Calculated properties

formula & case & theory & remark & result \\
\hline
SrTiO$_{3}$ (amorphous) & reaction Sr-O + H2O → Sr-OH + H-O of one molecule with one Sr-O bond, at the bond with the lowest transition state found & r2SCAN on r2SCAN+rVV10 geometries & barely checked against measurements; a learned potential made the glass; probably about 0.2 eV too low, to judge by coupled cluster on molecules; the search is unsure in glasses with a metal; the attacked bond doesn't fully break & transition-state energy above the molecule's lowest state beside the bond 0.03 eV \\
amorphous Al2O3 with 7.2 F per nm² & etch step *AlF2 + *O + HF(g) + H2O(g) → *AlF2-F + *O-H + H2O(g) (HF splitting its H-F bond over AlF2 and O, with H2O as the proton's relay), at a site with one Al that starts bonded to F at 1.65, F at 1.72, O at 1.79 and O at 1.82 Å, 1.11 nm² cell & HSE06-D3(BJ)//r2SCAN+rVV10 & not checked against measurements; a higher saddle may lie on the way; one patch of a glass that a learned potential made; one site of one small amorphous model; other bonds change too; the barrier may be largely the molecule's release from another site; the saddle covers only a later part of the step; the surface is metastable, as it has a lower form & reaction barrier measured from the adsorbed initial state 0.71 eV; transition-state energy minus the sum of the isolated reactant energies -1.44 eV \\
H/Si$_{0.5}$Ge$_{0.5}$(100)-(2×1) (two H per dimer, one on each atom) & reaction Si-H* + SiH3Me → Si-SiH2Me* + H2 (SiH3Me = methylsilane), 1.22 nm² cell & rev-vdW-DF2//r2SCAN+rVV10 & r2SCAN+rVV10 missed its lab check on barriers; one random arrangement of the alloy; other bonds change too & energy barrier with respect to the adsorbed state 2.02 eV; transition-state level, with the zero of energy at the separated reactants 1.76 eV \\
hydrogen-terminated germanium (111) with one Ge-H bond per top-layer atom & etch step (*Ge)3GeH + HF(g) + HF(g) → (*Ge)3GeF + HF(g) + H2(g) (HF replacing H, with a second HF as the proton's relay), 1.25 nm² cell & rev-vdW-DF2//r2SCAN+rVV10 & r2SCAN+rVV10 missed its lab check on barriers & reaction barrier measured from the adsorbed initial state 1.02 eV; transition-state energy minus the sum of the isolated reactant energies 0.53 eV; reverse barrier height measured from the adsorbed product state 1.42 eV \\
H-passivated Si(100)-2×1 with each dimer atom bonded to one H & reaction Si2H6 → SiH2(SiH3)* + H* (opening one of the surface's Si-Si bonds), 1.18 nm² cell & r2SCAN+rVV10 & this method missed its lab check on barriers & energy barrier with respect to the adsorbed state 2.29 eV; transition-state level, with the zero of energy at the separated reactants 1.95 eV \\
(0001) surface of β-Si$_{3}$N$_{4}$ covered by 6.0 NH$_{2}$ and 6.0 NH per nm² & reaction N-SiH2(NHtBu)* + NH3 → N-SiH2(NH2)* + tBuNH2 (co-reactant's ligand exchange; following N-H* + SiH2(NHtBu)2 → N-SiH2(NHtBu)* + tBuNH2; the grafted Si is bonded to one NH of the surface), 1.50 nm² cell & RPBE//r2SCAN+rVV10 & r2SCAN+rVV10 missed its lab check on barriers & activation energy with respect to the adsorbed reactant 1.42 eV; ΔE‡ measured from the infinitely separated reactants 1.48 eV; activation energy of the reverse reaction starting from the adsorbed products 1.64 eV; energetic span of the reaction path, desorption included (largest rise from any state to a later one) 1.48 eV \\
amorphous SiO$_{2}$ with 4.1 OH per 100 Å² of surface & reaction O-H* + HfCp(OMe)3 → O-Hf(C5H5)(OMe)2* + MeOH (HfCp(OMe)3 = (cyclopentadienyl)trimethoxohafnium), 1.45 nm² cell & ωB97M-V//r2SCAN+rVV10 & r2SCAN+rVV10 missed its lab check on barriers; one patch of a glass that a learned potential made; the slab has a lower form & energy barrier with respect to the adsorbed state 0.37 eV; transition-state level, with the zero of energy at the separated reactants -1.08 eV \\
m-HfO$_{2}$(-111), clean surface & etch step *Hf + *OH + HCl(g) → *Hf-Cl + H2O(g) (HCl turning OH into H2O; once the site has reacted with 1 HCl), 1.31 nm² cell & ωB97M-V//r2SCAN+rVV10 & not checked against measurements; a barrierless path may exist & reaction barrier with respect to the adsorbed reactant 0.12 eV; relative energy of the transition state, with the separated reactants as zero -0.31 eV; E$_{a}$,rev (from the adsorbed products) 0.48 eV \\
4H-SiC(0001), with one H on each top Si atom & reaction Si-H* + Si2Cl6 → Si-Si(SiCl3)Cl2* + HCl (ligand exchange on a hydrogen-ended surface; SiCl3 = trichlorosilyl), 0.98 nm² cell & r2SCAN+rVV10 & not checked against measurements; on the hexagonally stacked one of this polytype's two terraces & ΔE‡ relative to the adsorbed reactants 3.56 eV; energy of the activated complex with the isolated reactants taken as zero 3.18 eV; E$_{a}$,rev (from adsorbed products) 2.18 eV; overall barrier for reaction and desorption, taken as the largest uphill energy difference from any earlier to any later state 3.56 eV \\
model native oxide of Mo: a-MoO$_{3}$, 4.1 OH nm⁻² & reaction O-H* + Hf(MeCp)2Me(OMe) → O-Hf(MeCp)2Me* + MeOH (Hf(MeCp)2Me(OMe) = methoxo(methyl)bis(methylcyclopentadienyl)hafnium), 1.46 nm² cell & r2SCAN+rVV10 & this method missed its lab check on barriers; a lower, reacted state exists; an electron probably moves on adsorption; from a constrained structure, not a true saddle; one patch of a glass that a learned potential made & energy barrier with respect to the adsorbed state 0.13 eV \\
fluorinated wurtzite ZnO (10-10) surface with an F coverage of 11.9 nm⁻² & ligand transfer F* + Al(CH3)3 → CH3* + AlF(CH3)2, which hands CH3 to a top Zn atom (originally bonded to 4 F and 1 O; already with 1 CH3 in place of as many F; already 4.5 Å from its original site), 1.34 nm² cell & HSE06-D3(BJ)//r2SCAN+rVV10 & r2SCAN+rVV10 missed its lab check on barriers; a higher saddle may lie on the way; a lower path may exist; the barrier may be largely the molecule's release from another site; the surface is metastable, as it has a lower form & reaction barrier with respect to the adsorbed reactant 1.04 eV; relative energy of the transition state, with the separated reactants as zero -0.89 eV; reverse barrier from an intermediate 0.25 eV; effective barrier including desorption, defined as the largest rise from any state to a later state 1.53 eV \\
bare W(110) surface & reaction [C2H3O2]* + Mo(C6H6)2 → [C2H3O2]Mo(C6H6)* + C6H6 at a full inhibitor layer of acetic acid (bound by AcOH → C2H3O2* + ½ H2; 7.4 per nm²), less one molecule per cell,, 1.48 nm² cell & r2SCAN+rVV10 & not checked against measurements; a lower path may exist; from a constrained structure, not a true saddle; the top may be a constrained point on the way into the layer; the true top may be higher & energy barrier with respect to the adsorbed state 3.06 eV \\
AlN(0001) with 0.75 ML NH$_{2}$ + 0.25 ML NH$_{3}$ on the surface Al atoms & reaction N-H* + Ru(EtCp)(dmpd) → N-Ru(dmpd)* + EtCpH (Ru(EtCp)(dmpd) = (2,4-dimethylpentadienyl)(ethylcyclopentadienyl)ruthenium), 1.00 nm² cell & optB88-vdW//r2SCAN+rVV10 & r2SCAN+rVV10 missed its lab check on barriers; crowded by its periodic images; the polar slab has an unscreened field & energy barrier with respect to the adsorbed state 3.13 eV; transition-state level, with the zero of energy at the separated reactants 2.15 eV \\
a-AlOF & ligand transfer F* + AlCl(CH3)2 → Cl* + AlF(CH3)2, which hands Cl to a top Al atom (originally bonded to 4 F and 2 O), 1.39 nm² cell & HSE06-D3(BJ)//r2SCAN+rVV10 & r2SCAN+rVV10 missed its lab check on barriers; a higher saddle may lie on the way; a lower path may exist; one site of one small amorphous model; the barrier may be largely the molecule's release from another site; the starting site has a lower form & reaction barrier with respect to the adsorbed reactant 1.74 eV; relative energy of the transition state, with the separated reactants as zero 0.03 eV; E$_{a}$,rev (from the adsorbed products) 2.02 eV; effective barrier including desorption, defined as the largest rise from any state to a later state 2.17 eV \\
amorphous TiO2 with 4.1 OH per nm² & reaction O-H* + Ru(EtCp)(NC4H4) → O-Ru(EtCp)* + pyrrole (Ru(EtCp)(NC4H4) = (ethylcyclopentadienyl)(pyrrolyl)ruthenium), 1.46 nm² cell & HSE06-D3(BJ)//r2SCAN+rVV10 & r2SCAN+rVV10 missed its lab check on barriers; one patch of a glass that a learned potential made & energy barrier with respect to the adsorbed state 1.09 eV; transition-state level, with the zero of energy at the separated reactants -0.82 eV \\